| Compound | Symmetry | System | Method | Result |
|---|---|---|---|---|
| CsCl2 | I4/mmm | uniaxially strained by -0.5% along [100] | r2SCAN | c-axis lattice parameter 20.76 Å; ρ 2.866 g/cc; mean nearest-neighbor separation 2.793 Å; shortest Cl–X distance (X in the first shell) 2.172 Å; maximum first-shell bond length around chlorine 2.751 Å; mean transverse strain ε_trans 0.149 % |
| defect chalcopyrite zinc aluminum telluride | - | - | LDA | cell volume per atom 28.9 Å^3/atom |